Calculated properties

Q: What does HSEsol give for Nb$_\text{Ta}$ (site 1 of 2) in TaIr$_3$ (R-3m, rhombohedral) (sublattice concentration 1/12)?
A: The density of states within about 0.4 eV of the Fermi level is 0.285 states/eV per atom.

Q: What does HSE12s give for Ag$_\text{Ni}$ (site 1 of 2) in Hf$_2$ZrNi$_2$Si$_3$ (C2/m, monoclinic) (sublattice concentration 1/12)?
A: The density of states within about 0.4 eV of the Fermi level is 0.363 states/eV per atom.

Task: estimate the HSE result for Pd$_\text{i}$[0] in Ba$_6$PdAg$_5$ (C2/m, monoclinic) (calculated in a cell of 36 atoms).
Answer: density of states within about 0.4 eV of the Fermi level 0.643 states/eV per atom

Q: What does HISS give for Cu substituting for Ni in La6NiSn2 (Fm-3m) (1 in 4)?
A: The density of states within about 0.4 eV of the Fermi level is 0.855 states/eV per atom.

Task: estimate the LDA result for Sc$_3$ZnGa$_2$ (P-3m1, trigonal).
Answer: density of states within about 0.4 eV of the Fermi level 0.603 states/eV per atom

Q: What does WC give for TiCo$_2$Pt (P4/mmm, tetragonal)?
A: The density of states within about 0.4 eV of the Fermi level is 1.052 states/eV per atom.

Task: estimate the AM05 result for a neutral Sn interstitial in La3IrPd2Sn3 (P-62m) (27-atom cell).
Answer: density of states within about 0.4 eV of the Fermi level 0.398 states/eV per atom

Q: What does r²SCAN give for a neutral Tc vacancy in LiTcF6 (Fm-3m) (32-atom cell)?
A: The density of states within about 0.4 eV of the Fermi level is 1.407 states/eV per atom.

Task: estimate the r²SCAN result for Zr$_\text{Ba}$ (site 2 of 2) in Ba$_3$Cu$_4$P$_4$ (P-3m1, trigonal) (sublattice concentration 1/9).
Answer: density of states within about 0.4 eV of the Fermi level 0.346 states/eV per atom

Task: estimate the HSE result for O$_\text{i}$[0] in Sc$_6$MnAs$_2$ (P-62m, hexagonal) (calculated in a cell of 27 atoms).
Answer: density of states within about 0.4 eV of the Fermi level 0.508 states/eV per atom

Q: What does HSEsol give for Na$_\text{Mo}$ in AlB2-type molybdenum diboride (sublattice concentration 1/18) (remark: doubtful: the cell isn't fully relaxed)?
A: The density of states within about 0.4 eV of the Fermi level is 0.358 states/eV per atom.

Q: What does GGA-PBEsol give for Se$_\text{Bi}$ in a sheet of CuZnBi (sublattice concentration 1/8) (remark: doubtful)?
A: The density of states within about 0.4 eV of the Fermi level is 0.257 states/eV per atom.

Task: estimate the r²SCAN result for Sr$_2$CaNi$_9$ (R3m, rhombohedral).
Answer: density of states within about 0.4 eV of the Fermi level 0.870 states/eV per atom, spin polarisation near the Fermi level -51.49 %, largest spin moment on one atom 0.477 μB and energy of mixing from CaNi3 and SrNi3 in the R-3m structure 3.651 meV/atom

Task: estimate the LDA result for V$_\text{Ca}$[0] (13-fold site) in Ca$_3$Mg$_2$Ag (P4/mmm, tetragonal) (calculated in a cell of 24 atoms).
Answer: density of states within about 0.4 eV of the Fermi level 0.789 states/eV per atom

Q: What does BEEF-vdW give for Mg$_\text{Al}$ (site 3 of 3) in Ga$_5$Al$_3$N$_6$P$_2$ (Cm, monoclinic) (sublattice concentration 1/6)?
A: The density of states within about 0.4 eV of the Fermi level is 0.059 states/eV per atom.

Q: What does HSE give for Ti$_4$InGeN$_2$ (P-6m2, hexagonal)?
A: The density of states within about 0.4 eV of the Fermi level is 0.414 states/eV per atom.

Q: What does r²SCAN give for Y$_4$ScS$_5$ (I4/mmm, tetragonal)?
A: The density of states within about 0.4 eV of the Fermi level is 0.471 states/eV per atom.

Q: What does HSE give for BaIrP (Cmce, orthorhombic)?
A: The density of states within about 0.4 eV of the Fermi level is 0.282 states/eV per atom.

Q: What does GGA-PBEsol give for Co$_\text{Ni}$ in SrNi$_2$Zn$_3$ (P6/mmm, hexagonal) (sublattice concentration 1/12)?
A: The density of states within about 0.4 eV of the Fermi level is 0.524 states/eV per atom.

Task: estimate the GGA-PBEsol result for Co11Pb3Si2 (P4/mmm).
Answer: density of states within about 0.4 eV of the Fermi level 1.264 states/eV per atom, spin polarisation near the Fermi level -49.71 %, largest spin moment on one atom 1.402 μB, magnetocrystalline anisotropy (positive for an easy axis) 0.157 meV/atom, magnetocrystalline anisotropy per volume (positive for an easy axis) 2.014 MJ/m³ and orbital moment of the most magnetic element 0.062 μB

Task: estimate the HSEsol result for NaSr$_2$Ta$_3$O$_9$ (P-3m1, trigonal).
Answer: density of states within about 0.4 eV of the Fermi level 0.167 states/eV per atom

Q: What does GGA-PBEsol give for Fe substituting for Mn (next to 12 Ni) in Mn2CoNi5 (P4/mmm) (1 in 8)?
A: The density of states within about 0.4 eV of the Fermi level is 1.232 states/eV per atom, the spin polarisation near the Fermi level is 15.29 %, the net spin moment of the cell is 36.95 μB and the largest spin moment on one atom is 3.028 μB.

Q: What does HSE give for Ta$_{16}$CaPd$_{15}$ (I4mm, tetragonal)?
A: The density of states within about 0.4 eV of the Fermi level is 0.535 states/eV per atom.

Task: estimate the HSE result for Cl$_\text{O}$ (site 2 of 3) in Ba$_2$Ir$_3$O$_8$ (C2/m, monoclinic) (sublattice concentration 1/16) (remark: doubtful: the average over energy may be far from the value at the Fermi level itself, and can even change the other way).
Answer: density of states within about 0.4 eV of the Fermi level 0.191 states/eV per atom